Formula & Space group & Case & Method & Remark & Result \\
\hline
SiC & P6₃mc & interstitial lithium at an a-type threading edge dislocation (TED), 4H form, slip vector 1/3⟨11-20⟩ on (11̄00), line sense along [0001], best core structure found by energy, defect repeat distance along the line 10.1 Å & HSE06 on r²SCAN geometries & the same calculation in r2SCAN missed its lab check in Si; the clean core has a lower form, which was corrected for; may not be converged with the cell's size; a better reconstructed core would probably bind less & defect–dislocation binding energy at midgap EF, q = -1 at the core and q = +1 in the bulk, positive for attraction 2.67 eV; defect–dislocation binding energy for q = +1, positive for attraction 2.30 eV \\
Si & Fd3̄m & Tl substituting for Si at the 30° Shockley partial, Burgers vector 1/6⟨112⟩, line along ⟨110⟩, glide plane (111), core structure: glide set, with its core atoms paired along the line, one defect per 15.4 Å of line & dielectric-dependent r²SCAN hybrid on r²SCAN geometries & the same calculation in r2SCAN missed its lab check & defect–dislocation binding energy for q = -1, positive for attraction 0.53 eV \\
GaN & P6₃mc & P replacing N at an edge-type threading dislocation with an a-type Burgers vector, Burgers vector 1/3⟨11-20⟩, line along [0001], glide plane (1-100), core structure: 8 ring, one defect per 10.4 Å of line & HSE06 on r²SCAN geometries & the same calculation in r2SCAN missed its lab check in Si; the clean core has a lower form, which was corrected for; the core shifts or is rebuilt, so it depends on the defects' spacing & defect–dislocation binding energy for q = 0, positive for attraction 3.18 eV \\
Ge & Fd-3m & Bi on Ge's site at the Lomer edge dislocation, Burgers vector 1/2⟨110⟩, line along ⟨110⟩, glide plane (001), core structure: 5/7 ring, one defect per 16.1 Å of line & r²SCAN & this method missed its lab check in Si; the clean dislocation would itself be charged; the crystal between the cell's cores is strongly sheared & defect–dislocation binding energy for q = +1, positive for attraction 0.79 eV \\
Ta & Im-3m & Nb on Ta's site at the 1/2⟨111⟩ 71° mixed dislocation, Burgers vector 1/2⟨111⟩, line along ⟨111⟩, glide plane (110), one defect per 8.5 Å of line & RPBE on PBEsol geometries & the same calculation in r2SCAN missed its lab check & defect–dislocation binding energy, positive for attraction 0.05 eV \\
GaAs & F4̄3m & substitutional P on the Ga site at the As-core 30° Shockley partial, Burgers vector 1/6⟨112⟩, line along ⟨110⟩, glide plane (111), core structure: glide set, with its core atoms paired along the line, one defect per 16.0 Å of line & r²SCAN & this method missed its lab check in Si & defect–dislocation binding energy at midgap EF, q = 0 at the core and q = +2 in the bulk, positive for attraction 0.87 eV; defect–dislocation binding energy for q = +2, positive for attraction 0.10 eV; defect–dislocation binding energy for q = +1, positive for attraction 0.34 eV; defect–dislocation binding energy for q = 0, positive for attraction 1.10 eV \\
GaP & F4̄3m & substitutional Si on the Ga site at the P-core 90° Shockley partial, Burgers vector 1/6⟨112⟩, line along ⟨110⟩, glide plane (111), core structure: glide set, with the double-period reconstruction, one defect per 15.4 Å of line & HSE06 on r²SCAN geometries & the same calculation in r2SCAN missed its lab check in Si; includes the potential of a charged line, which depends on the cell & defect–dislocation binding energy at midgap EF, q = -1 at the core and q = +1 in the bulk, positive for attraction 0.17 eV; defect–dislocation binding energy for q = +1, positive for attraction 0.06 eV \\
Ag & Fm-3m & Zn on Ag's site at the 1/2⟨110⟩ edge dislocation, Burgers vector 1/2⟨110⟩, line along ⟨112⟩, glide plane (111), one defect per 9.9 Å of line & r²SCAN on PBEsol geometries & this method missed its lab check & defect–dislocation binding energy, positive for attraction 0.14 eV \\
GaSb & F-43m & Te on Sb's site at the Ga core of the 90° Shockley partial, Burgers vector 1/6⟨112⟩, line along ⟨110⟩, glide plane (111), core structure: glide set, with the double-period reconstruction, one defect per 17.3 Å of line & r²SCAN & this method missed its lab check in Si; includes the potential of a charged line, which depends on the cell & segregation energy to the dislocation with EF at VBM + 0.07 eV, sign chosen so that positive means attraction 0.46 eV; segregation energy to the dislocation with EF at VBM + 0.37 eV, sign chosen so that positive means attraction 0.46 eV \\
AlAs & F4̄3m & substitutional C on the As site at the Al-core 30° Shockley partial, Burgers vector 1/6⟨112⟩, line along ⟨110⟩, glide plane (111), core structure: glide set, with its core atoms paired along the line, one defect per 16.1 Å of line & HSE06 on r²SCAN geometries & the same calculation in r2SCAN missed its lab check in Si; includes the potential of a charged line, which depends on the cell & defect–dislocation binding energy at midgap EF, q = +1 at the core and q = -1 in the bulk, positive for attraction 0.67 eV; defect–dislocation binding energy for q = -1, positive for attraction 0.15 eV \\
Au & Fm3̄m & Au-site Os impurity at the 60° dislocation (b = 1/2⟨110⟩), Burgers vector b = 1/2⟨110⟩, ξ = ⟨110⟩, glide on (111), linear defect density of 1 per 8.7 Å & r²SCAN on PBEsol geometries & this method missed its lab check in other metals & defect–dislocation binding energy, positive for attraction 0.07 eV \\
Nb & Im3̄m & Sc_Nb at the 1/2⟨111⟩ screw dislocation, b = 1/2⟨111⟩, ξ ∥ ⟨111⟩, defect repeated periodically every 8.5 Å along the line & RPBE on PBEsol geometries & the same calculation in r2SCAN missed its lab check in other metals & defect–dislocation binding energy, positive for attraction 0.22 eV \\
Mo & Im3̄m & Mo-site Ga at an edge dislocation with b ∥ ⟨100⟩, b = ⟨100⟩, line direction ⟨011⟩, slip plane (011), defect spacing of 8.9 Å along the line & GGA-PBEsol & the same calculation in r2SCAN missed its lab check in other metals & defect–dislocation binding energy, positive for attraction 1.20 eV \\
ZnTe & F-43m & interstitial Na at the Te core of the 30° Shockley partial, Burgers vector 1/6⟨112⟩, line along ⟨110⟩, glide plane (111), lowest core structure found, one defect per 17.3 Å of line & r²SCAN & this method missed its lab check in Si; includes the potential of a charged line, which depends on the cell & segregation energy to the dislocation with EF at VBM + 0.44 eV, sign chosen so that positive means attraction 0.98 eV; segregation energy to the dislocation with EF at VBM + 1.64 eV, sign chosen so that positive means attraction 0.92 eV \\